1. monoclinic TiNb2WC2 [Pm], Si(C) center (next to 5 Nb and 1 Ti), 1-in-8 replacement: PBEsol substitution energy E_sub 3.27 eV
2. Ba2Zn2O2SeTe [P3m1], I substituting for Se, 1 in 4: HSE06 (remark: doubtful: it includes the strain energy of another functional's geometry) substitution energy E_sub 1.83 eV
3. hexagonal Hf3Ti2Ge3 [P6_3/mcm], Pb(Ge) center, 1-in-12 replacement: HSE06 substitution energy E_sub 2.11 eV
4. hexagonal Nb3S4 [P6_3/m], Ag(Nb) center, 1-in-12 replacement: PET-OMat-S (machine-learned potential) substitution energy E_sub 3.06 eV
5. Mg4LaY [F-43m], In substituting for Mg, 1 in 32: MS1 substitution energy E_sub -1.03 eV
6. C40 chromium disilicide [P6_222], vanadium on the chromium site, 1-in-9 replacement: PBEsol substitution energy E_sub -0.27 eV
7. cubic Bi4Si3O12 (bismuth orthosilicate) [I-43d], Ag(Si) center, 1-in-6 replacement: N12 (remark: doubtful: it includes the strain energy of another functional's geometry) substitution energy E_sub 11.65 eV
8. orthorhombic PbSn3Te4 [Cmmm], Cu(Sn) center (site 1 of 2), 1-in-12 replacement: r2SCAN+rVV10 (remark: doubtful: it includes the strain energy of another functional's geometry) substitution energy E_sub 0.90 eV
9. tetragonal TiPd [P4/mmm], Cu(Pd) center, 1-in-16 replacement: r2SCAN+rVV10 substitution energy E_sub 1.01 eV
10. tetragonal AgHg2AlTe4 [I-42m], Pb(Ag) center, 1-in-4 replacement: mBEEF (remark: doubtful: it includes the strain energy of another functional's geometry) substitution energy E_sub 0.72 eV
11. rhombohedral Zn4S3Te [R3m], Bi(Te) center (site 2 of 2), 1-in-6 replacement: r²SCAN substitution energy E_sub 1.86 eV
12. orthorhombic Sr2MgRh4As3 [C222], Al(As) center (4-fold site), 1-in-9 replacement: MACE-MPA-0 (machine-learned potential) substitution energy E_sub 0.29 eV
13. stannite Cu2HgGeS4 [I-42m], P(Ge) center, 1-in-4 replacement: LDA (remark: doubtful: it includes the strain energy of another functional's geometry) substitution energy E_sub 1.53 eV
14. trigonal Mg2SiO4 (dimagnesium silicate) [P-3m1], Br(O) center (site 1 of 2), 1-in-24 replacement: optB86b-vdW (remark: doubtful: it includes the strain energy of another functional's geometry) substitution energy E_sub 9.72 eV
15. monoclinic NiWO4 (nickel tungsten oxide) [P2/c], P(O) center (next to 1 Ni and 2 W), 1-in-16 replacement: r²SCAN (remark: not the ground state) substitution energy E_sub 5.45 eV
16. hexagonal Si3C [P-6m2], P(C) center, 1-in-8 replacement: LDA substitution energy E_sub -1.75 eV